Simulation summary

[r²SCAN+rVV10] monoclinic (P21/c) ZrO2 with La on 3.12% and Al on 3.12% of cation sites and compensating vacancies on 1.56% of O sites, σ = 0, single SQS configuration, Zr30LaAlO63 (remark: not checked against measurements): shortest edge of the pseudocubic cell = 5.137 Å, middle edge of the pseudocubic cell = 5.209 Å, longest edge of the pseudocubic cell = 5.317 Å
[r2SCAN meta-GGA] amorphous InGaZnO4, O atom (bonded to 1 In and 3 Zn; 3.93 Å from the defect) at interstitial H (charge +1; as a hydroxyl; nearest metals Ga at 2.5 Å, Zn at 2.5 Å, Zn at 2.7 Å, Ga at 2.8 Å and Ga at 3.0 Å) (remark: such values missed their lab check; a learned potential made the glass; includes a lasting rearrangement of the glass): quadrupole coupling C_Q of ¹⁷O = 3.23 MHz, field-gradient asymmetry η = 0.34
[r2SCAN meta-GGA] Cu [#225], self-supporting film (orientation (100), thickness 0.72 nm), 4-atomic-layer slab, ordered H adsorption on the top side at a coverage of 7.8 × 10¹⁴ atoms/cm² (remark: not checked against measurements): adsorption energy per H atom (against ½ H2, negative if bound, without zero-point energy) = -0.21 eV
[r²SCAN ΔSCF on r²SCAN+rVV10 geometries] bare NiAl(110), surface Al atom (bonded to 6 Ni and 3 Al, and to F of the adsorbate; 0.2 Å above the adsorbate-free surface's top heavy atom; one of 4 alike) beside intact adsorbed MoF6, coverage 1.08 per nm² (remark: its lab check passed, but had no case like this; partly dissociated, with a bond stretched by over 18%; its calibration, in a metal, may not carry over): core-level Al 2p3/2 binding energy (from the Fermi level, calibrated to one measured line) = 72.84 eV
[HSE06 on r²SCAN geometries] a-In–Ga–Zn–O with cation ratio In:Ga:Zn = 1:4:1, O atom (neighbours Ga at 1.86 Å (which has 5 O), Ga at 1.96 Å (5 O), Zn at 2.00 Å (5 O); 2.21 Å from the defect) at an O vacancy holding one H (charge 0; as H on metal; the missing O was bonded to 2 Ga; nearest metals Ga at 1.8 Å, Ga at 2.5 Å, Zn at 2.7 Å, Ga at 2.8 Å and Zn at 3.0 Å) (remark: not checked against measurements; a learned potential made the glass; this form is never the stable one in HSE06): isotropic ¹⁷O hyperfine coupling = -72.0 MHz, principal ¹⁷O hyperfine value (smallest in size) = -48.0 MHz, principal ¹⁷O hyperfine value (middle in size) = -50.0 MHz, principal ¹⁷O hyperfine value (largest in size) = -119 MHz
[PBE0-D3(BJ)/SMD//B3LYP-D4] aqueous Si-Si bond oxidation reaction Si(SiH3)2(OH)-SiH3 + H2O2 (cluster model of silicon), 1 further explicit water, etchant at 1 mol/L, an alternative to the lowest path found, one-step oxidation (remark: this method missed its lab check): Gibbs energy barrier at 25 °C (largest rise from the reactants or any minimum reached first) = 116.4 kJ/mol
[rev-vdW-DF2] cyclopentadienyl adsorbates on ruthenium (10-11), A = 0.93 nm² (remark: a forced packing, past saturation): work function (4.3 per nm²) = 3.72 eV, mean Bader charge per adsorbate (4.3 per nm²) = -0.54 e
[r²SCAN-D4//PBE0-D3(BJ)] the gas-phase reaction Ba(dmae)2 → Ba(dmae) + dmae, dmae: 2-dimethylaminoethoxo (remark: not checked against measurements): bond dissociation enthalpy at 298 K = 390.6 kJ/mol
[r²SCAN with semicore states] amorphous In-Ga oxide (In:Ga = 3:1), In atom (bonded to 6 O at 2.14 to 2.29 Å), defect-free, quenched sample 3 (remark: such values missed their lab check, which had only other elements; a learned potential made the glass): quadrupole coupling C_Q of ¹¹⁵In = -186 MHz
[scalar-relativistic r²SCAN] isolated Ag⁰–La⁰ atom pair, lowest-energy electronic state found: energy of the next electron configuration found above the lowest (0.4 Å apart) = 0.94 eV, energy of the next electron configuration found above the lowest (0.45 Å apart) = 0.58 eV, energy of the next electron configuration found above the lowest (0.5 Å apart) = 0.07 eV, energy of the next electron configuration found above the lowest (0.6 Å apart) = 0.41 eV, energy of the next electron configuration found above the lowest (0.7 Å apart) = 0.58 eV, energy of the next electron configuration found above the lowest (0.8 Å apart) = 0.14 eV
[harmonic transition-state theory on rev-vdW-DF2] the reaction SiCl* → Cl* + Si* on Si-terminated HfSi(210) (axes b < c < a) (remark: this method missed its lab check on barriers): log10 of the forward rate constant in s⁻¹ (200 °C) = 11.3, log10 of the forward rate constant in s⁻¹ (300 °C) = 11.6, log10 of the forward rate constant in s⁻¹ (400 °C) = 11.8, log10 of the backward rate constant in s⁻¹ (300 °C, per site at unit coverages) = 7.1
[DD-PBE0] amorphous gallium zinc oxide (1:5 Ga:Zn) with one O replaced by Cl, O site with original O–Zn bond lengths of 1.90, 1.95, 1.99 and 2.06 Å, EF at the CBM, referenced to ½Cl2 and ½O2 (remark: a learned potential made the glass; not checked against measurements; one site in one model): formation energy (charge +1) = 2.18 eV
[r2SCAN meta-GGA] amorphous In-Ga-Zn oxide (In:Ga:Zn = 10:1:1), O atom (bonded to 2 In and 2 Ga; 2.66 Å from the defect) at interstitial H (charge -1; as a hydroxyl; nearest metals In at 2.6 Å, Ga at 2.6 Å, Ga at 2.8 Å, In at 2.8 Å and In at 3.1 Å) (remark: not checked against measurements; a learned potential made the glass; it may ionize in a larger cell; metals trap two of the electrons, and in HSE06 such forms are almost never as stable as charge +1; includes a lasting rearrangement of the glass; without the cell's charged background, about 0.2 eV higher per unit of positive charge; with the core hole its sign may differ): initial-state O 1s binding-energy shift (relative to its element's mean in the defect-free film) = 0.03 eV, initial-state O 1s binding-energy shift (relative to the same atom without the defect) = 0.16 eV
[transition-state theory on r²SCAN+rVV10] methylated amorphous SiO2 (a model of SiOCH), with 2.8 Si-CH3 and 1.4 OH per nm², reaction OH* + CF3C2H4SH → C3H4F3S* + H2O, 1.45 nm² cell, gas at 10 Pa (remark: this method missed its lab check on sticking probabilities; one patch of a glass that a learned potential made; the slab may have a lower form): Arrhenius activation energy of the reaction from the adsorbed state (250 °C) = 1.62 eV, log10 of the prefactor of the reaction from the adsorbed state in s⁻¹ (250 °C) = 11.7, log10 of the rate constant of the reaction from the adsorbed state in s⁻¹ (250 °C) = -3.8, log10 of the reverse rate constant in s⁻¹ (250 °C) = 3.4, log10 of the reaction probability per collision (250 °C) = -15.2
[r2SCAN meta-GGA] HfN [#225], O interstitial defect, in equilibrium with O2 at 1 bar, compound phases excluded (remark: not checked against measurements; beyond the dilute limit, so only a formal value): log10 of the solubility in O atoms per host atom (100 °C) = 5.3, log10 of the solubility in O atoms per host atom (400 °C) = 0.6, log10 of the solubility in O atoms per host atom (800 °C) = -1.5
[r2SCAN meta-GGA] Σ5 (001) twist grain boundary in fcc Ag (remark: this method missed its lab check): grain boundary energy = 0.452 J/m², excess volume per area = 0.34 Å
[RPBE//rev-vdW-DF2] MoF6 + H → MoF5 + HF reaction with all species adsorbed on Mo(111) (remark: this method puts whole depositions too far uphill): reaction energy (each species adsorbed separately) = -0.18 eV
[scalar-relativistic r²SCAN] isolated Be⁰–Nb⁰ atom pair, lowest electronic state found, unrestricted calculation: net number of unpaired spins (0.35 Å apart) = 3, net number of unpaired spins (0.4 Å apart) = 3, net number of unpaired spins (0.45 Å apart) = 1, net number of unpaired spins (0.5 Å apart) = 1, net number of unpaired spins (0.6 Å apart) = 1, net number of unpaired spins (0.7 Å apart) = 1
[r²SCAN+rVV10] isolated slab with 8 metal-atom layers built from bulk P21/c ZrO2 in the (111) orientation, adsorbate density 4 H2O/49 Å² on each face (remark: not checked against measurements): change from the bulk in the spacing between cation layers 1 and 2 (counted from the surface, mean of both faces) = 0.2 %, change from the bulk in the spacing between cation layers 2 and 3 (counted from the surface, mean of both faces) = 0.2 %, change from the bulk in the spacing between cation layers 3 and 4 (counted from the surface, mean of both faces) = 0.1 %, change from the bulk in the spacing between cation layers 4 and 5 (counted from the surface, mean of both faces) = 0.1 %
[PBEsol ΔSCF on r²SCAN+rVV10 geometries] bare Si(100) in the p(2×2) buckled-dimer reconstruction, C atom (bonded to H, 2 C and Ru; one of 9 alike) of intact adsorbed RuCp2, at a coverage of 0.85/nm² (remark: not checked against measurements; partly dissociated, with a bond stretched by over 18%): core-level C 1s binding-energy shift (relative to C bonded to H, 2 C and Ru in gaseous RuCp2) = -0.17 eV
[binary-encounter-Bethe (BEB) theory on Hartree-Fock orbitals with an ωB97M-V threshold] gaseous HfEt(NMe2)2, name: bis(dimethylamido)(ethyl)hafnium (remark: not checked against measurements; Hartree-Fock's electronic state may differ from DFT's): total electron-impact ionization cross section at 50 eV = 25.0 Å², total electron-impact ionization cross section at 70 eV = 26.3 Å², total electron-impact ionization cross section at 100 eV = 25.4 Å², total electron-impact ionization cross section at 200 eV = 20.1 Å², total electron-impact ionization cross section at 500 eV = 11.7 Å², total electron-impact ionization cross section at 1000 eV = 7.09 Å²
[HSE06 hybrid DFT] HfO2 [Pca21], vacancy of O next to a vacancy of O, charge -1, spin 1/2, on the O site with 4 Hf at a mean 2.18 Å and the O site with 4 Hf at a mean 2.18 Å, about C1 symmetry, nucleus: Hf with 6 O at 2.09 to 2.33 Å, 3.39 Å from the atom with the most spin (remark: hardly checked against measurements for such a metal; this charge is never the stable one; the electron may be partly the host's own; the orbital term is left out, and may be large; the isotropic part lacks core polarization): isotropic ¹⁷⁷Hf hyperfine coupling a = -16.9 MHz, axial ¹⁷⁷Hf hyperfine coupling b (A∥ = a + 2b) = -1.65 MHz
[harmonic transition-state theory on r²SCAN+rVV10//rev-vdW-DF2] reaction Al(C2H5)2(Cp)* → Al(C2H5)(Cp)* + C2H5* on Al/Sc-terminated Al3Sc(111) (remark: the same calculation in rev-vdW-DF2 missed its lab check on barriers): log10 of the forward rate constant in s⁻¹ (200 °C) = 7.5, log10 of the forward rate constant in s⁻¹ (300 °C) = 8.5, log10 of the forward rate constant in s⁻¹ (400 °C) = 9.2, log10 of the backward rate constant in s⁻¹ (300 °C, per site at unit coverages) = 7.1, log10 of the reaction probability per collision from the gas (300 °C) = 0.0
[r2SCAN meta-GGA] a-In–Ga–Zn–O with cation ratio In:Ga:Zn = 3:2:1, In atom (neighbours O at 2.13, 2.16, 2.20, 2.21, 2.23 and 2.36 Å; nearest metal Ga at 3.16 Å; 2.63 Å from the defect) at interstitial H (charge 0; as H on metal; nearest metals Ga at 1.9 Å, In at 2.4 Å, In at 2.5 Å, In at 2.6 Å and Ga at 2.9 Å) (remark: a learned potential made the glass; this method's Ga and In couplings were 30 to 70% too small in two measured radicals; the isotropic part lacks core polarization; this form is never the stable one in HSE06): isotropic ¹¹⁵In hyperfine coupling = -44.9 MHz, principal ¹¹⁵In hyperfine value (smallest in size) = -42.8 MHz, principal ¹¹⁵In hyperfine value (middle in size) = -44.4 MHz, principal ¹¹⁵In hyperfine value (largest in size) = -47.4 MHz